compound & symmetry & system & method & remark & result \\
\hline
ordered In0.625Al0.375As & R3m & Sn-for-Al substitution (site 1 of 3), substituted fraction x = 1/9 & r2SCAN & doubtful & total spin magnetic moment of the cell 0.375 Bohr magnetons; maximum local spin moment 0.058 Bohr magnetons \\
Al2InBN4 & P-42m & neutral Al monovacancy, 64-site supercell & MS-PBEl & - & total spin magnetic moment of the cell 3 Bohr magnetons; maximum local spin moment 0.429 Bohr magnetons \\
ZnBF5 & C2/c & Ga-for-Zn substitution, substituted fraction x = 1/4 & PBEsol & - & total spin magnetic moment of the cell 1 Bohr magnetons; maximum local spin moment 0.278 Bohr magnetons \\
Cs2Mn3Se4 & Ibam & neutral Mn interstitial, 36-atom cell & optB86b-vdW & not the ground state & total spin magnetic moment of the cell 63 Bohr magnetons; maximum local spin moment 4.267 Bohr magnetons \\
rhombohedral GaLaO3 & R-3c & Nd-for-La substitution, substituted fraction x = 1/6 & PBEsol & - & total spin magnetic moment of the cell 3 Bohr magnetons; maximum local spin moment 2.894 Bohr magnetons \\
Rb2PoCl6 & I4/m & V substituting for Po, 1 in 4 & MVS & - & total spin magnetic moment of the cell 1.008 Bohr magnetons; maximum local spin moment 1.059 Bohr magnetons \\
ferroelectric LiNbO3 & R3c & Y substituting for Nb, 1 in 8 & r2SCAN & - & total spin magnetic moment of the cell 2 Bohr magnetons; maximum local spin moment 0.741 Bohr magnetons \\
Si2SSe3 & Cm & Sb substituting for Si, 12.5% Sb & LDA & doubtful: the k-mesh, or the interpolation on it, may be too coarse & total spin magnetic moment of the cell 0.333 Bohr magnetons; maximum local spin moment 0.103 Bohr magnetons \\
Co2NbScSb2 & Pmn2_1 & neutral Co antisite on the Sc site, 24-site supercell & r2SCAN & - & total spin magnetic moment of the cell 4 Bohr magnetons; maximum local spin moment 2.273 Bohr magnetons \\
Ag2SiS3 & Cc & Pt-for-Ag substitution (site 1 of 2), substituted fraction x = 1/12 & LDA & - & total spin magnetic moment of the cell 1 Bohr magnetons; maximum local spin moment 0.347 Bohr magnetons \\
NiCo5Fe2 & I4/mmm & neutral Ni antisite on the Co site (next to 8 Co and 4 Fe), 32-site supercell & r2SCAN & - & total spin magnetic moment of the cell 59.73 Bohr magnetons; maximum local spin moment 2.924 Bohr magnetons \\
Hf3La2O9 & I23 & neutral Hf monovacancy, 28-site supercell & r2SCAN+rVV10 & - & total spin magnetic moment of the cell 4 Bohr magnetons; maximum local spin moment 0.827 Bohr magnetons \\
MoK2O3S & P-1 & F-for-S substitution, substituted fraction x = 1/4 & AM05 & - & total spin magnetic moment of the cell 1 Bohr magnetons; maximum local spin moment 0.681 Bohr magnetons \\
Ni4Ir3 & I4/mmm & neutral Ni antisite on the Ir site (next to 4 Ir and 8 Ni), 35-site supercell & PBEsol & doubtful & total spin magnetic moment of the cell 3.911 Bohr magnetons \\
chalcopyrite AlCuSe2 & - & Ti-for-Cu substitution, substituted fraction x = 1/10 & vdW-DF2 & doubtful: the moment doesn't fit the electron count, so bands are partly filled on this k-mesh & total spin magnetic moment of the cell 2.75 Bohr magnetons; maximum local spin moment 1.660 Bohr magnetons \\
ordered Sc0.125In0.75Al0.125N & C2/m & Cd-for-In substitution (site 2 of 3), substituted fraction x = 1/12 & r2SCAN & doubtful & total spin magnetic moment of the cell 0.495 Bohr magnetons; maximum local spin moment 0.083 Bohr magnetons \\
In6P4AsSb & P3m1 & Si-for-As substitution, substituted fraction x = 1/4 & HSE06 & doubtful & total spin magnetic moment of the cell 0.000 Bohr magnetons; maximum local spin moment 0.000 Bohr magnetons \\
SrGeP2O8 & C2/c & neutral H in an interstitial position, 48-site supercell & r2SCAN+D3(BJ) & - & total spin magnetic moment of the cell 1 Bohr magnetons; maximum local spin moment 0.247 Bohr magnetons \\
Li17CoO18 & C2 & middle pair & Hartree-Fock & - & total spin magnetic moment of the cell 8 Bohr magnetons; maximum local spin moment 2.813 Bohr magnetons \\
MnB2SnO6 & R-3 & neutral Sn-on-Mn antisite, 40-atom cell & r2SCAN+rVV10 & - & total spin magnetic moment of the cell 15 Bohr magnetons; maximum local spin moment 4.434 Bohr magnetons \\
AgCsO & I4/mmm & neutral Cs monovacancy, 36-site supercell & TASK & - & total spin magnetic moment of the cell 1 Bohr magnetons; maximum local spin moment 0.106 Bohr magnetons \\
ordered In0.5Ga0.5AlO3 & R3m & Mg-for-Ga substitution, substituted fraction x = 1/4 & optPBE-vdW & - & total spin magnetic moment of the cell 0.930 Bohr magnetons; maximum local spin moment 0.335 Bohr magnetons \\
CrMo2TaN2 & P4mm & Pb-for-Ta substitution, substituted fraction x = 1/4 & HSE06 & doubtful: the k-mesh, or the interpolation on it, may be too coarse & total spin magnetic moment of the cell 7.441 Bohr magnetons \\
LaKS2 & R-3m & Ti-for-La substitution, substituted fraction x = 1/7 & r2SCAN & - & total spin magnetic moment of the cell 1 Bohr magnetons; maximum local spin moment 0.896 Bohr magnetons \\